| compound | case | method | remark | Fermi contact coupling A_iso of ¹⁷O [MHz] | principal ¹⁷O HFCC (smallest in magnitude) [MHz] | intermediate-magnitude principal value of the ¹⁷O hyperfine tensor [MHz] | principal ¹⁷O hyperfine coupling constant of largest magnitude [MHz] |
|---|---|---|---|---|---|---|---|
| amorphous Ga-Zn mixed oxide with a molar Ga-to-Zn ratio of 1:2 | O atom (neighbours Ga at 1.85 Å (which has 4 O), Ga at 1.90 Å (3 O), Zn at 1.94 Å (5 O); 3.06 Å from the defect) at an O vacancy (charge +1; the missing O was bonded to 1 Ga and 3 Zn; nearest metals Ga at 2.0 Å, Zn at 2.2 Å, Zn at 2.3 Å, Zn at 2.7 Å and Zn at 3.3 Å) | LAK on r²SCAN geometries | not checked against measurements; a learned potential made the glass; this form is never the stable one in HSE06 | -63.8 | -54.5 | -54.6 | -82.4 |
| amorphous In-Ga oxide (In:Ga = 1:5) | O atom (neighbours Ga at 1.82 Å (which has 4 O), Ga at 1.87 Å (4 O), Ga at 1.91 Å (3 O); 2.91 Å from the defect) at an O vacancy (charge +1; the missing O was bonded to 4 Ga; nearest metals Ga at 1.9 Å, Ga at 2.1 Å, Ga at 2.4 Å, Ga at 2.4 Å and Ga at 3.2 Å) | DFT-r2SCAN | not checked against measurements; a learned potential made the glass; this form is never the stable one in HSE06 | -82.0 | -72.0 | -72.0 | -101 |
| In-Ga-Zn oxide (amorphous, 5:1:6 metal atomic ratio) | O atom (neighbours Zn at 1.92 Å (which has 4 O), In at 2.05 Å (6 O), Zn at 2.11 Å (4 O), In at 2.22 Å (6 O); 2.54 Å from the defect) at interstitial H (charge 0; as H on metal; nearest metals Zn at 1.7 Å, In at 2.3 Å, In at 2.5 Å, In at 3.1 Å and Zn at 3.2 Å) | HSE06 on r²SCAN geometries | a learned potential made the glass; the structure isn't a minimum in HSE06; this form is never the stable one in HSE06 | -18.9 | -0.8 | -1.2 | -54.7 |
| low-density a-InGaZnO4 (ρ = 5.24 g/cm³) | O atom (neighbours Ga at 1.84 Å (which has 3 O), Ga at 1.85 Å (4 O), Zn at 2.13 Å (4 O); 3.32 Å from the defect) at an O vacancy (charge +1; the missing O was bonded to 2 Ga and 1 Zn; nearest metals Ga at 1.8 Å, Zn at 2.1 Å, Ga at 2.7 Å, Zn at 3.1 Å and Zn at 3.6 Å) | DFT-r2SCAN | not checked against measurements; a learned potential made the glass; this form is never the stable one in HSE06 | -43.3 | -32.8 | -33.2 | -63.9 |
| amorphous In-Ga mixed oxide with a molar In-to-Ga ratio of 1:2 | O atom (neighbours Ga at 1.82 Å (which has 3 O), Ga at 1.90 Å (6 O), In at 2.16 Å (6 O); 3.12 Å from the defect) at an O vacancy (charge +1; the missing O was bonded to 2 In and 2 Ga; nearest metals Ga at 1.7 Å, In at 2.0 Å, In at 2.4 Å, Ga at 2.5 Å and Ga at 3.4 Å) | DFT-r2SCAN | not checked against measurements; a learned potential made the glass; this form is never the stable one in HSE06 | -26.2 | -16.8 | -17.2 | -44.6 |
| amorphous-phase Ga2O3 | O atom (neighbours Ga at 1.93 Å (which has 5 O), Ga at 1.97 Å (4 O), Ga at 1.99 Å (5 O); 2.79 Å from the defect) at an O vacancy (charge +1; the missing O was bonded to 3 Ga; nearest metals Ga at 1.7 Å, Ga at 1.9 Å, Ga at 2.5 Å, Ga at 3.0 Å and Ga at 3.5 Å) | HSE06 on r²SCAN geometries | not checked against measurements; a learned potential made the glass; this form is never the stable one in HSE06 | -45.9 | -35.5 | -35.6 | -66.7 |
| amorphous In-Ga-Zn oxide (In:Ga:Zn = 1:3:2) | O atom (neighbours Ga at 1.92 Å (which has 4 O), Ga at 1.92 Å (3 O), Zn at 2.00 Å (4 O), Zn at 2.03 Å (5 O); 2.89 Å from the defect) at an O vacancy (charge +1; the missing O was bonded to 1 In, 1 Ga and 1 Zn; nearest metals Zn at 1.7 Å, Ga at 1.9 Å, In at 2.6 Å, Ga at 3.0 Å and Ga at 3.0 Å) | LAK on r²SCAN geometries | not checked against measurements; a learned potential made the glass; this form is never the stable one in HSE06 | -50.2 | -40.4 | -40.5 | -69.9 |
| amorphous In-Ga oxide (In:Ga = 1:1) | O atom (neighbours Ga at 1.88 Å (which has 4 O), In at 2.12 Å (6 O), In at 2.25 Å (6 O); 1.91 Å from the defect) at an O vacancy (charge +1; the missing O was bonded to 1 In and 2 Ga; nearest metals Ga at 1.7 Å, Ga at 2.0 Å, In at 2.3 Å, In at 3.5 Å and In at 3.5 Å) | LAK on r²SCAN geometries | not checked against measurements; a learned potential made the glass; this form is never the stable one in HSE06 | -67.3 | -52.2 | -53.0 | -96.6 |
| In-Ga-Zn oxide (amorphous, 2:3:1 metal atomic ratio) | O atom (neighbours Ga at 1.90 Å (which has 4 O), Ga at 1.93 Å (3 O), Zn at 2.12 Å (5 O), In at 2.48 Å (6 O); 2.84 Å from the defect) at an O vacancy (charge +1; the missing O was bonded to 1 In and 2 Ga; nearest metals Ga at 1.7 Å, In at 2.1 Å, Ga at 2.6 Å, Ga at 2.6 Å and Ga at 3.4 Å) | DFT-r2SCAN | not checked against measurements; a learned potential made the glass; this form is never the stable one in HSE06 | -77.0 | -62.0 | -62.0 | -106 |
| In-Ga-Zn oxide (amorphous, 2:1:1 metal atomic ratio) | O atom (neighbours Ga at 1.86 Å (which has 3 O), Zn at 2.02 Å (4 O), In at 2.20 Å (6 O), Zn at 2.37 Å (6 O); 3.02 Å from the defect) at an O vacancy (charge +1; the missing O was bonded to 1 Ga and 2 Zn; nearest metals Ga at 1.8 Å, Zn at 2.0 Å, Zn at 2.8 Å, Zn at 3.0 Å and Zn at 3.3 Å) | DFT-r2SCAN | not checked against measurements; a learned potential made the glass; this form is never the stable one in HSE06 | -40.1 | -28.7 | -28.8 | -63.0 |
| In-Ga-Zn oxide (amorphous, 3:1:2 metal atomic ratio) | O atom (neighbours Zn at 1.99 Å (which has 4 O), In at 2.10 Å (4 O), In at 2.13 Å (6 O), In at 2.54 Å (7 O); 3.53 Å from the defect) at an O vacancy (charge +1; the missing O was bonded to 3 In and 1 Ga; nearest metals In at 2.0 Å, In at 2.2 Å, In at 2.3 Å, Ga at 2.9 Å and Zn at 3.2 Å) | HSE06 on r²SCAN geometries | not checked against measurements; a learned potential made the glass; this form is never the stable one in HSE06 | -42.2 | -27.3 | -27.5 | -71.9 |
| In-Ga-Zn oxide (amorphous, 3:1:1 metal atomic ratio) | O atom (neighbours In at 2.11 Å (which has 6 O), In at 2.13 Å (4 O), In at 2.26 Å (5 O); 2.68 Å from the defect) at an O vacancy (charge +1; the missing O was bonded to 3 In; nearest metals In at 2.1 Å, In at 2.1 Å, In at 2.1 Å, Ga at 3.5 Å and In at 3.8 Å) | LAK on r²SCAN geometries | not checked against measurements; a learned potential made the glass; this form is never the stable one in HSE06 | -76.0 | -61.0 | -62.0 | -104 |
| amorphous Ga-Zn mixed oxide with a molar Ga-to-Zn ratio of 5:1 | O atom (neighbours Ga at 1.81 Å (which has 4 O), Ga at 1.84 Å (4 O), Ga at 2.12 Å (5 O); H at 2.09 Å; 2.09 Å from the defect) at interstitial H (charge 0; as H on metal; nearest metals Ga at 2.0 Å, Ga at 2.1 Å, Ga at 2.3 Å, Ga at 2.5 Å and Ga at 3.0 Å) | DFT-r2SCAN | a learned potential made the glass; this form is never the stable one in HSE06 | -50.0 | -23.0 | -24.0 | -101 |
| In-Ga-Zn oxide (amorphous, 10:1:1 metal atomic ratio) | O atom (neighbours Zn at 1.95 Å (which has 5 O), In at 2.09 Å (4 O), In at 2.21 Å (6 O); 2.86 Å from the defect) at an O vacancy (charge +1; the missing O was bonded to 3 In and 1 Zn; nearest metals In at 2.2 Å, In at 2.2 Å, Zn at 2.7 Å, In at 2.8 Å and Zn at 3.7 Å) | HSE06 on r²SCAN geometries | not checked against measurements; a learned potential made the glass; this form is never the stable one in HSE06 | -72.0 | -52.0 | -53.0 | -110 |
| amorphous Ga-Zn mixed oxide with a molar Ga-to-Zn ratio of 1:5 | O atom (neighbours Zn at 1.95 Å (which has 4 O), Zn at 2.02 Å (3 O), Zn at 2.05 Å (4 O), Zn at 2.08 Å (4 O); 3.32 Å from the defect) at an O vacancy (charge +1; the missing O was bonded to 4 Zn; nearest metals Zn at 1.8 Å, Zn at 2.0 Å, Zn at 2.2 Å, Zn at 2.7 Å and Zn at 3.6 Å) | LAK on r²SCAN geometries | not checked against measurements; a learned potential made the glass; this form is never the stable one in HSE06 | -27.3 | -21.2 | -21.3 | -39.4 |
| amorphous In-Ga-Zn oxide (In:Ga:Zn = 1:3:6) | O atom (neighbours Ga at 1.87 Å (which has 3 O), Zn at 1.99 Å (4 O), Zn at 2.07 Å (4 O), In at 2.50 Å (6 O); 1.61 Å from the defect) at an O vacancy (charge +1; the missing O was bonded to 2 Ga and 1 Zn; nearest metals Ga at 1.1 Å, Ga at 2.1 Å, Zn at 2.4 Å, Zn at 3.1 Å and Zn at 3.6 Å) | LAK on r²SCAN geometries | not checked against measurements; a learned potential made the glass; this form is never the stable one in HSE06 | -41.3 | -25.4 | -25.7 | -72.7 |
| In-Ga-Zn oxide (amorphous, 1:2:1 metal atomic ratio) | O atom (neighbours Ga at 1.80 Å (which has 3 O), Zn at 1.94 Å (4 O), In at 2.17 Å (6 O); 2.84 Å from the defect) at an O vacancy (charge +1; the missing O was bonded to 3 Ga; nearest metals Ga at 1.8 Å, Ga at 1.8 Å, Ga at 2.4 Å, Ga at 3.3 Å and Zn at 3.4 Å) | HSE06 on r²SCAN geometries | not checked against measurements; a learned potential made the glass; this form is never the stable one in HSE06 | -39.6 | -26.2 | -26.6 | -66.0 |
| amorphous In-Zn mixed oxide with a molar In-to-Zn ratio of 1:2 | O atom (neighbours Zn at 1.90 Å (which has 4 O), In at 2.06 Å (5 O), In at 2.10 Å (5 O); H at 2.24 Å; 2.24 Å from the defect) at interstitial H (charge 0; as H on metal; nearest metals Zn at 2.2 Å, In at 2.5 Å, In at 2.6 Å, In at 2.9 Å and Zn at 3.0 Å) | HSE06 on r²SCAN geometries | a learned potential made the glass; the structure isn't a minimum in HSE06; this form is never the stable one in HSE06 | -57.2 | -43.0 | -43.9 | -84.9 |
| amorphous In-Ga-Zn oxide (In:Ga:Zn = 1:4:1) | O atom (neighbours Ga at 1.87 Å (which has 4 O), Zn at 1.92 Å (3 O), Ga at 2.08 Å (5 O), Zn at 2.36 Å (4 O); 3.15 Å from the defect) at an O vacancy holding one H (charge 0; as H on metal; the missing O was bonded to 2 Ga and 1 Zn; nearest metals Ga at 1.7 Å, Ga at 2.0 Å, Zn at 2.2 Å, Ga at 3.3 Å and Ga at 3.3 Å) | DFT-r2SCAN | not checked against measurements; a learned potential made the glass; it may ionize in a larger cell; this form is never the stable one in HSE06 | -75.4 | -66.7 | -67.1 | -92.3 |
| In-Ga-Zn oxide (amorphous, 1:1:2 metal atomic ratio) | O atom (neighbours Ga at 1.82 Å (which has 3 O), Zn at 1.96 Å (4 O), In at 2.02 Å (4 O); 2.8 Å from the defect) at an O vacancy holding one H (charge 0; as H on metal; the missing O was bonded to 2 Ga and 1 Zn; nearest metals Ga at 1.9 Å, Zn at 2.5 Å, Ga at 2.7 Å, Zn at 3.1 Å and Zn at 3.2 Å) | LAK on r²SCAN geometries | not checked against measurements; a learned potential made the glass; this form is never the stable one in HSE06 | -45.3 | -34.6 | -35.5 | -65.9 |
| In-Ga-Zn oxide (amorphous, 2:1:2 metal atomic ratio) | O atom (neighbours Ga at 1.86 Å (which has 4 O), Zn at 2.04 Å (4 O), In at 2.21 Å (5 O), In at 2.61 Å (4 O); 4.44 Å from the defect) at an O vacancy holding one H (charge 0; as H on metal; the missing O was bonded to 1 In, 1 Ga and 1 Zn; nearest metals Ga at 1.8 Å, Zn at 1.9 Å, In at 2.7 Å, Zn at 3.0 Å and Zn at 3.3 Å) | HSE06 on r²SCAN geometries | not checked against measurements; a learned potential made the glass; it may ionize in a larger cell; this form is never the stable one in HSE06 | -115 | -108 | -108 | -130 |
| In-Ga-Zn oxide (amorphous, 3:2:1 metal atomic ratio) | O atom (neighbours Ga at 1.99 Å (which has 5 O), In at 2.08 Å (5 O), In at 2.13 Å (5 O), In at 2.63 Å (6 O); 2.96 Å from the defect) at an O vacancy (charge +1; the missing O was bonded to 1 In, 1 Ga and 1 Zn; nearest metals In at 2.2 Å, Ga at 2.5 Å, Zn at 2.6 Å, Zn at 2.7 Å and In at 3.4 Å) | LAK on r²SCAN geometries | not checked against measurements; a learned potential made the glass; it may ionize in a larger cell; this form is never the stable one in HSE06 | -62.3 | -57.0 | -57.4 | -72.3 |
| amorphous Ga-Zn mixed oxide with a molar Ga-to-Zn ratio of 1:1 | O atom (neighbours Ga at 1.80 Å (which has 4 O), Ga at 1.81 Å (3 O); 3.43 Å from the defect) at an O vacancy holding one H (charge 0; as H on metal; the missing O was bonded to 1 Ga and 3 Zn; nearest metals Zn at 1.7 Å, Zn at 2.0 Å, Ga at 2.2 Å, Zn at 2.7 Å and Ga at 3.3 Å) | HSE06 on r²SCAN geometries | not checked against measurements; a learned potential made the glass; this form is never the stable one in HSE06 | -29.8 | -9.7 | -10.9 | -68.9 |
| amorphous-phase In2O3 | O atom (neighbours In at 2.08 Å (which has 5 O), In at 2.21 Å (6 O), In at 2.27 Å (4 O), In at 2.35 Å (6 O); 3.32 Å from the defect) at an O vacancy (charge +1; the missing O was bonded to 3 In; nearest metals In at 2.0 Å, In at 2.1 Å, In at 2.5 Å, In at 3.4 Å and In at 3.7 Å) | LAK on r²SCAN geometries | not checked against measurements; a learned potential made the glass; this form is never the stable one in HSE06 | -38.1 | -26.2 | -26.6 | -61.5 |
| amorphous Ga-Zn mixed oxide with a molar Ga-to-Zn ratio of 2:1 | O atom (neighbours Ga at 1.82 Å (which has 4 O), Ga at 1.89 Å (3 O), Zn at 1.99 Å (4 O); 2.87 Å from the defect) at an O vacancy holding one H (charge 0; as H on metal; the missing O was bonded to 2 Ga and 1 Zn; nearest metals Ga at 1.8 Å, Ga at 2.1 Å, Zn at 2.4 Å, Ga at 3.6 Å and Ga at 3.6 Å) | LAK on r²SCAN geometries | not checked against measurements; a learned potential made the glass; it may ionize in a larger cell; this form is never the stable one in HSE06 | -126 | -118 | -119 | -141 |
| amorphous In-Zn oxide (In:Zn = 1:1) | O atom (neighbours Zn at 1.97 Å (which has 4 O), In at 2.15 Å (5 O), In at 2.22 Å (6 O), In at 2.28 Å (5 O); 5.39 Å from the defect) at an O vacancy holding one H (charge 0; as H on metal; the missing O was bonded to 2 In and 2 Zn; nearest metals In at 2.0 Å, Zn at 2.1 Å, In at 2.2 Å, Zn at 2.3 Å and Zn at 3.0 Å) | DFT-r2SCAN | not checked against measurements; a learned potential made the glass; it may ionize in a larger cell; this form is never the stable one in HSE06 | -49.1 | -37.1 | -37.2 | -72.9 |